Crystal & System & Functional & Remark & Result \\
\hline
clean In$_{0.5}$Ga$_{0.5}$As(110) & N atom (bonded to 2 H and N) of intact adsorbed N2H4, areal coverage of 0.69 per square nanometer & HSE06 ΔSCF on r2SCAN+rVV10 geometries & its lab check passed, but had no case like this; the alloy is an ordered stand-in & N 1s binding energy (referenced to the vacuum level of the adsorbate-free surface, calibrated to one measured line) 404.75 eV \\
Hf$_{0.5}$Zr$_{0.5}$O$_{2}$ (orthorhombic) between TiN(111) contacts & N atom (bonded to 6 Ti at 2.13 to 2.17 Å; 3.0 Å from the defect's centre; 3.5 Å into the electrode from the electrode's outer plane that the polarization points towards) at O on N's site (3.5 Å into the electrode from the electrode's outer plane that the polarization points towards) in a stack & PBEsol ΔSCF on r2SCAN geometries & atoms' shifts narrowly missed their lab check; one small model of the interface; the stack's own moments are left out & Fermi-level-referenced N 1s binding energy (calibrated with one measured line) 397.37 eV; N 1s core-electron binding energy (CEBE) minus its mean inside the electrode without the defect 0.05 eV; N 1s core-level shift in the initial-state approximation, relative to the average for atoms inside the electrode in the absence of the defect 0.04 eV; final-state contribution to the N 1s core-level shift relative to the mean line inside the electrode without the defect 0.01 eV \\
AlN(10$\bar{1}$0) with one NH$_{2}$ on each surface Al atom and one H on each surface N atom & surface N atom (bonded to 3 H and Al; donating an H bond to N, donating an H bond to O; 0.1 Å above the adsorbate-free surface's top heavy atom) beside reacted acetylacetone (enol) (split into C5H7O2 (with no bond to the surface) and H (on N)), areal coverage of 1.08 per square nanometer & r2SCAN ΔSCF on r2SCAN+rVV10 geometries & its lab check passed, but had no case like this; other products may be lower & N 1s binding energy (referenced to the vacuum level of the adsorbate-free surface, calibrated to one measured line) 404.05 eV; XPS chemical shift of N 1s from the substrate component 3.18 eV; N 1s CLS in the initial-state approximation, relative to the substrate peak 1.87 eV; N 1s XPS shift due to final-state effects, measured from the substrate's own peak 1.31 eV \\
α-cristobalite SiO2(101) with 4.9 single silanols per nm² & N atom (in a molecule with no bond to the surface; bonded to 3 C and Al) of intact adsorbed AlH3(NMe3), coverage 0.61 per nm² & HSE06 ΔSCF on r2SCAN+rVV10 geometries & its lab check passed, but had no case like this & N 1s binding energy (referenced to the vacuum level of the adsorbate-free surface, calibrated to one measured line) 406.81 eV \\
OH-terminated anatase TiO$_{2}$(001) (4.7 terminal OH nm⁻²) & N atom (bonded to 3 C, and to Ti of the surface) of intact adsorbed NEt3, areal coverage of 0.78 per square nanometer & HSE06 ΔSCF on r2SCAN+rVV10 geometries & the real surface's full reconstruction is left out; at best metastable, as a reacted form is lower & N 1s binding energy (referenced to the vacuum level of the adsorbate-free surface, calibrated to one measured line) 404.69 eV \\
bare Pt(111) surface & N atom (in C6H18N3Ti; bonded to 2 C and Ti, and to Pt of the surface; one of 2 alike) of the adsorbed product of the step Ti(NMe2)4 → Ti(NMe2)3* + NMe2*, areal coverage of 0.94 per square nanometer & PBEsol ΔSCF on r2SCAN+rVV10 geometries & its lab check passed, but had no case like this; the program warned about the relaxation's electronic state; the product may have lower forms & N 1s core-level binding energy relative to E$_{F}$ (calibrated against one experimental peak) 398.61 eV \\
clean m-HfO$_{2}$($\bar{1}$11) & N atom (in C4H13N2Si; bonded to 2 C and Si, and to Hf of the surface; one of 2 alike) of the adsorbed product of the step SiH(NMe2)3 → SiH(NMe2)2* + NMe2*, areal coverage of 0.76 per square nanometer & PBEsol ΔSCF on r2SCAN+rVV10 geometries & its lab check passed, but had no case like this; the product may have lower forms & N 1s binding energy (referenced to the vacuum level of the adsorbate-free surface, calibrated to one measured line) 405.05 eV \\
bare Mo(110) surface & N atom (bonded to C and W, and to Mo of the surface; one of 2 alike) of intact adsorbed W(NtBu)2(NMe2)2, areal coverage of 0.65 per square nanometer & r2SCAN ΔSCF on r2SCAN+rVV10 geometries & its lab check passed, but had no case like this; partly dissociated, with a bond stretched by over 18%; at best metastable, as a reacted form is lower & N 1s core-level binding energy relative to E$_{F}$ (calibrated against one experimental peak) 396.90 eV \\
H-terminated Ge(100)-(2×1) (one H per dimer atom) & N atom (in C8H24N4Ta; bonded to 2 C and Ta; N-C 1.45 Å, N-Ta 1.95 Å) of the adsorbed product of the step Ge-H* + Ta(NMe2)5 → Ge-Ta(NMe2)4* + HNMe2, areal coverage of 0.78 per square nanometer & HSE06 ΔSCF on r2SCAN+rVV10 geometries & its lab check passed, but had no case like this; the product may have lower forms; less sure, as electrons probably drifted into a level that the hole pulls down & N 1s binding energy (referenced to the vacuum level of the adsorbate-free surface, calibrated to one measured line) 403.66 eV \\
Ru(0001) slab with an ordered (2×2) overlayer of O adatoms in threefold hcp positions (¼ monolayer) & N atom (bonded to 2 C and Hf, and to Ru of the surface; one of 2 alike) of intact adsorbed Hf(NEtMe)4, areal coverage of 0.57 per square nanometer & RPBE ΔSCF on r2SCAN+rVV10 geometries & its lab check passed, but had no case like this & N 1s core-level binding energy relative to E$_{F}$ (calibrated against one experimental peak) 397.98 eV \\
amorphous InGaZnO$_{4}$ with a surface OH density of 6.9 nm⁻² & N atom (in C6H17HfN2O; bonded to 2 C and Hf, and to Ga of the surface) of the adsorbed product of the step O-Hf(NEtMe)3* + H2O → O-Hf(NEtMe)2(OH)* + HNEtMe (earlier: Hf(NEtMe)4 binds at O-H and loses NEtMe as HNEtMe), areal coverage of 0.86 per square nanometer & HSE06 ΔSCF on r2SCAN+rVV10 geometries & its lab check passed, but had no case like this; one small patch, and a learned potential made the glass; the surface is metastable, as it has a lower form; the product may have lower forms & N 1s binding energy (referenced to the vacuum level of the adsorbate-free surface, calibrated to one measured line) 402.99 eV \\
Si$_{0.5}$Ge$_{0.5}$(100) passivated with OH on the Si end and H on the Ge end of every dimer, switching sides from one dimer to the next in the row & N atom (bonded to 2 C and Hf, and to Si of the surface) of intact adsorbed Hf(NMe2)4, areal coverage of 0.82 per square nanometer & PBEsol ΔSCF on r2SCAN+rVV10 geometries & its lab check passed, but had no case like this; one random arrangement of the alloy; at best metastable, as a reacted form is lower & N 1s binding energy (referenced to the vacuum level of the adsorbate-free surface, calibrated to one measured line) 403.58 eV \\
TiN(111) with NH adsorbed at 100% of the lattice positions that the next N atoms would occupy & surface N atom (bonded to 3 Ti, and to B of the adsorbate; 0.1 Å above the adsorbate-free surface's top heavy atom) beside the adsorbed product of the step N-H* + BCl3 → N-BCl2* + HCl, areal coverage of 1.08 per square nanometer & PBEsol ΔSCF on r2SCAN+rVV10 geometries & its lab check passed, but had no case like this; an idealized termination; the product may have lower forms & N 1s core-level binding energy relative to E$_{F}$ (calibrated against one experimental peak) 396.93 eV; XPS chemical shift of N 1s from the substrate component -0.51 eV \\
NH$_{2}$- and NH-covered beta-phase Si$_{3}$N$_{4}$(0001) (6.0 and 6.0 per nm², respectively) & surface N atom (bonded to 2 H and Si, and to Cr of the adsorbate; donating an H bond to N; level with the adsorbate-free surface's top heavy atom) beside the adsorbed product of the step Cr(CO)6 → Cr(CO)5* + CO, areal coverage of 0.67 per square nanometer & PBEsol ΔSCF on r2SCAN+rVV10 geometries & its lab check passed, but had no case like this; the product may have lower forms & N 1s binding energy (referenced to the vacuum level of the adsorbate-free surface, calibrated to one measured line) 402.40 eV; XPS chemical shift of N 1s from the substrate component 1.85 eV \\
bare W(110) surface & N atom (in C2H5N; bonded to 2 C, and to 2 W of the surface) of the adsorbed product of the step NMe2* → MeN=CH2* + H* (earlier: NMe2 is adsorbed alone), areal coverage of 0.88 per square nanometer & PBEsol ΔSCF on r2SCAN+rVV10 geometries & its lab check passed, but had no case like this; the product may have lower forms & N 1s core-level binding energy relative to E$_{F}$ (calibrated against one experimental peak) 398.82 eV \\
bare, distorted (100) surface of cubic TaN & N atom (bonded to 2 C and Hf, and to Ta of the surface; N-C 1.47 to 1.49 Å, N-Hf 2.28 Å, N-surface Ta 2.32 Å; one of 2 alike) of intact adsorbed Hf(NEtMe)4, areal coverage of 0.65 per square nanometer & RPBE ΔSCF on r2SCAN+rVV10 geometries & its lab check passed, but had no case like this; the thin slab distorts; the surface is metastable, as it has a lower form; the slab is probably too thin, so it may be 0.4 eV off; the hole is probably overscreened in this small cell & N 1s core-level binding energy relative to E$_{F}$ (calibrated against one experimental peak) 399.16 eV; XPS chemical shift of N 1s from the substrate component 0.71 eV \\
Ir(111), with a quarter layer of O in fcc hollows (2×2) & N atom (bonded to H and 2 C, and to Ir of the surface; donating an H bond to O) of intact adsorbed HNEt2, coverage 0.98 per nm² & RPBE ΔSCF on r2SCAN+rVV10 geometries & its lab check passed, but had no case like this & N 1s core-level binding energy relative to E$_{F}$ (calibrated against one experimental peak) 399.40 eV \\
TiN(001)/m-HfO$_{2}$(010)/TiN(001) (+7.5 O/nm²) & N atom (bonded to 4 Ti at 2.02 to 2.17 Å and 1 Al at 2.06 Å; bonded to the added Al; 0.3 Å into the electrode from the electrode's outer plane) at Al on Ti's site (in the electrode's outer plane) in a stack & PBEsol ΔSCF on r2SCAN geometries & atoms' shifts narrowly missed their lab check; one small model of the interface & Fermi-level-referenced N 1s binding energy (calibrated with one measured line) 396.36 eV; N 1s core-electron binding energy (CEBE) minus its mean inside the electrode without the defect -0.93 eV; N 1s core-level shift in the initial-state approximation, relative to the average for atoms inside the electrode in the absence of the defect -0.98 eV; final-state contribution to the N 1s core-level shift relative to the mean line inside the electrode without the defect 0.05 eV \\
amorphous Al2O3 between TaN(001) electrodes with 4.8 more O per nm² & N atom (bonded to 5 Ta at 2.10 to 2.20 Å; 3.0 Å from the defect's centre; in the electrode's outer plane) at C on O's site (2.1 Å into the amorphous Al2O3 from the electrode's outer plane) in a stack & PBEsol ΔSCF on r2SCAN geometries & atoms' shifts narrowly missed their lab check; one small model of the interface; the stack has a lower, rebuilt form & Fermi-level-referenced N 1s binding energy (calibrated with one measured line) 397.89 eV; N 1s core-electron binding energy (CEBE) minus its mean inside the electrode without the defect -0.53 eV; N 1s core-level shift in the initial-state approximation, relative to the average for atoms inside the electrode in the absence of the defect -0.53 eV; final-state contribution to the N 1s core-level shift relative to the mean line inside the electrode without the defect 0.00 eV \\
amorphous Al$_{2}$O$_{3}$ with a surface OH density of 7.2 nm⁻² & N atom (in C12H31MoN4; bonded to 2 C and Mo; accepting an H bond from O) of reacted Mo(NtBu)2(NMe2)2 (turned into C12H31MoN4 (with H from the slab, on O)), areal coverage of 0.45 per square nanometer & PBEsol ΔSCF on r2SCAN+rVV10 geometries & its lab check passed, but had no case like this; one small patch, and a learned potential made the glass; the surface is metastable, as it has a lower form; other products may be lower & N 1s binding energy (referenced to the vacuum level of the adsorbate-free surface, calibrated to one measured line) 403.53 eV \\
hydroxylated m-ZrO$_{2}$($\bar{1}$11) at a bridging OH coverage of 4.5 nm⁻² & N atom (bonded to 2 H and N, and to Zr of the surface) of intact adsorbed N2H4, areal coverage of 0.75 per square nanometer & r2SCAN ΔSCF on r2SCAN+rVV10 geometries & its lab check passed, but had no case like this & N 1s binding energy (referenced to the vacuum level of the adsorbate-free surface, calibrated to one measured line) 405.50 eV \\
bare Al(111) & N atom (bonded to 2 C and Sn; one of 2 alike) of intact adsorbed Sn(NMe2)4, coverage 0.91 per nm² & r2SCAN ΔSCF on r2SCAN+rVV10 geometries & its lab check passed, but had no case like this; partly dissociated, with a bond stretched by over 18%; at best metastable, as a reacted form is lower; a charge-transfer final state, so the main line may lie higher & N 1s core-level binding energy relative to E$_{F}$ (calibrated against one experimental peak) 397.64 eV \\
hydroxylated hexagonal La$_{2}$O$_{3}$(0001) (10.0 OH/nm²) & N atom (in C7H12HfNO; bonded to 2 C and Hf, and to La of the surface) of the adsorbed product of the step O-Hf(C5H5)(NMe2)2* + H2O → O-Hf(C5H5)(NMe2)(OH)* + HNMe2 (earlier: HfCp(NMe2)3 binds at O-H and loses NMe2 as HNMe2), areal coverage of 0.83 per square nanometer & PBEsol ΔSCF on r2SCAN+rVV10 geometries & its lab check passed, but had no case like this; one of several forms of this termination; the surface is metastable, as it has a lower form; the product may have lower forms; a little less sure, as it converged slowly & N 1s binding energy (referenced to the vacuum level of the adsorbate-free surface, calibrated to one measured line) 401.41 eV \\
F-terminated Si(100)-(2×1) (one F per dimer atom) & N atom (in C2H6N; bonded to 2 C, and to Si of the surface) of reacted Ti(NMe2)4 (split into C6H18FN3Ti (with F from the slab, with no bond to the surface) and C2H6N (on Si)), areal coverage of 0.85 per square nanometer & r2SCAN ΔSCF on r2SCAN+rVV10 geometries & its lab check passed, but had no case like this; other products may be lower & N 1s binding energy (referenced to the vacuum level of the adsorbate-free surface, calibrated to one measured line) 404.21 eV \\